First-principles data

Task: estimate the r2SCAN+rVV10 result for the band of the O-H stretch of OH bonded to Si (2 modes per cell) at the reacting site after the step O-H* + O-HfBr3* → (O)2HfBr2* + HBr (earlier: HfBr4 binds at O-H and loses Br as HBr) on amorphous SiO2 with a surface OH density of 4.1 nm⁻² (1.5 nm² surface cell) (remark: not checked against measurements; one small patch, and a learned potential made the glass; the product may have lower forms).
Answer: infrared intensity I⊥ (per cell, field perpendicular to the surface plane) 32 km/mol